Compound, Space group, System, Functional, WF [eV]
monoclinic Bi₂PtPdSb₂, P2₁, (100) face, DFT-r2SCAN, 4.19